Computed values

- gas-phase oxidative addition CoCp(CO) + H2 → CoH2Cp(CO): r²SCAN-D4//ωB97X-D3(BJ) (remark: the same calculation in ωB97M-V missed its lab check on transition metals' reaction enthalpies) molar reaction enthalpy Δ_rH at T = 298 K -67.9 kJ/mol
- addition reaction WOCl4 + SiH2Cl2 → W(SiH2ClO)Cl5 in the gas phase: PBE0-D3(BJ)//ωB97X-D3(BJ) (remark: not checked against measurements) molar reaction enthalpy Δ_rH at T = 298 K -3.4 kJ/mol
- the gas-phase reaction ZrCl3(O2CH) → ZrHCl3 + CO2: CCSD(T)//PBE0-D3(BJ) (remark: not checked against measurements) ΔH(298 K) of reaction 179.5 kJ/mol
- gas-phase reaction SeH(SMe) → Se + MeSH: ωB97M(2)//PBE0-D3(BJ) (remark: not checked against measurements) ΔH(298 K) of reaction 185.3 kJ/mol
- gas-phase ligand exchange via proton transfer TiI4 + (CH3)3CNH2 → Ti((CH3)3CNH)I3 + HI: PBE0-D3(BJ)//ωB97X-D3(BJ) (remark: the same calculation in ωB97M-V missed its lab check on transition metals' reaction enthalpies) molar reaction enthalpy Δ_rH at T = 298 K 30.0 kJ/mol
- the gas-phase silylation Co(CH2CHCH2)(CO)3 + Si2H6 → Co(SiH3)(CO)3 + SiH3CH2CHCH2: ωB97M-V//ωB97X-D3(BJ) (remark: not checked against measurements) molar reaction enthalpy Δ_rH at T = 298 K 30.4 kJ/mol, molar Gibbs energy change on reaction at 100 °C and a pressure of 1 bar 13.2 kJ/mol, molar Gibbs energy change on reaction at 200 °C and a pressure of 1 bar 9.2 kJ/mol, molar Gibbs energy change on reaction at 300 °C and a pressure of 1 bar 5.4 kJ/mol, molar Gibbs energy change on reaction at 400 °C and a pressure of 1 bar 1.7 kJ/mol
- gas-phase reaction BCl3 + HF → BFCl2 + HCl: ωB97M(2)//PBE0-D3(BJ) ΔH(298 K) of reaction -59.4 kJ/mol
- gas-phase reaction POCl3 + HF → POFCl2 + HCl: ωB97M-V//PBE0-D3(BJ) ΔH(298 K) of reaction -52.5 kJ/mol, Δ_rG (298 K, 1 bar) -55 kJ/mol, Δ_rG (500 K, 1 bar) -57 kJ/mol, Δ_rG (700 K, 1 bar) -59 kJ/mol